Simulation summary

Task: estimate the PBEsol result for Fe6Co5Ni in Cmmm ((001) biaxial strain, ε = +0.5%).
Answer: computed energy gap 0.00 eV

Task: estimate the MACE-MPA-0+D3(BJ) (machine-learned potential) result for ordered In0.5Al0.5N in Cm (uniaxially strained by +1.5% along [100]).
Answer: ΔE vs. the undeformed cell 1.841 meV/atom and σ_uniaxial (tensile > 0) 3.062 GPa

Task: estimate the PET-MAD-S 1.6 (machine-learned potential) result for willemite-II Si3N4 in I-43d (+3.38% shear strain between [001] and [110]).
Answer: ΔE vs. the undeformed cell 7.422 meV/atom and shear stress σs 7.414 GPa

Q: What does PBEsol give for ordered Mg0.75Zn0.25O in P4/mmm (remark: without LO-TO splitting)?
A: The highest-frequency Γ mode without LO–TO splitting is 602 cm⁻¹.

Q: What does SevenNet-l3i5 (machine-learned potential) give for YSc2In2N5 in Cmmm?
A: The E_form is -0.96 eV/atom.

Task: estimate the PBE result for yttrium monoaluminate (YAlO3) in R32 (uniaxially strained by -1.2% along [1-100]).
Answer: computed minimum direct band gap 4.468 eV

Q: What does PBEsol give for GaAlNSb in P3m1?
A: The density of states N(E) averaged over approximately EF ± 0.2 eV is 0.231 states/eV per atom and the ⟨vF⟩ is 8.938 10⁵ m/s.

Task: estimate the PBE+D3(BJ) result for Sb2SSeI2 in Pmn21 (uniaxially strained by -1.2% along [010]).
Answer: maximum first-shell S–neighbour separation r_max 2.695 Å and average lateral strain 0.265 %

Q: What does MACE-MPA-0 (machine-learned potential) give for Fe5Co3Pt2 in P4/mmm?
A: The Voigt–Reuss–Hill shear modulus is 83.67 GPa, the Young's modulus (Voigt–Reuss–Hill average) is 220.4 GPa, the elastic tensor component C11 is 299.4 GPa, the elastic tensor component C12 is 116.6 GPa, the elastic tensor component C13 is 179.9 GPa and the elastic tensor component C33 is 256.0 GPa.

Q: What does r²SCAN give for MgZnHgTe3 in Imm2 ((001) biaxial strain, ε = -2%)?
A: The conduction-band effective mass is 0.10 m₀.

Task: estimate the PBEsol result for Sn3C2Ge in P3m1.
Answer: average volume per atom 19.3 Å^3/atom

Q: What does EAM (force field) give for Fe5Pt3Ni2 in P4/mmm ((100) biaxial strain, ε = -1.5%)?
A: The average volume per atom is 12.0 Å^3/atom.

Task: estimate the PBE+U result for KFe3F10 in Pma2.
Answer: a-axis length 7.692 Å, lattice constant b 6.511 Å and lattice parameter c 7.388 Å

Task: estimate the PET-MAD-S 1.6 (machine-learned potential) result for Tl4AgScH8 in Cmmm (remark: without LO-TO splitting).
Answer: highest-frequency Γ mode without LO–TO splitting 1704 cm⁻¹

Q: What does PBEsol give for lanthanum oxyselenide (La2O2Se) in P-3m1 (remark: doubtful)?
A: The static dielectric constant is 16.0.

Q: What does PBEsol give for YTaO4 in P21 (+2.4% biaxial strain in the (001) plane, other dimensions held)?
A: The average nearest-neighbour interatomic distance is 2.047 Å, the minimum first-shell distance around Y is 2.195 Å and the maximum first-shell Y–neighbour separation r_max is 2.471 Å.